Computed values

formula	system	functional	remark	core-level Mo 3d5/2 binding energy (from the Fermi level, calibrated to one measured line) [eV]	core-level Mo 3d5/2 binding-energy shift (relative to the substrate's own line) [eV]
clean (110) surface of molybdenum	surface Mo atom (bonded to 10 Mo, and to 2 C and Ru of the adsorbate; 0.1 Å above the adsorbate-free surface's top heavy atom) beside intact adsorbed (benzene)(1,3-cyclohexadiene)ruthenium, adsorption density 0.89 nm⁻²	RPBE ΔSCF on r²SCAN+rVV10 geometries	its lab check passed, but had no case like this; partly dissociated, with a bond stretched by over 18%	227.92	0.03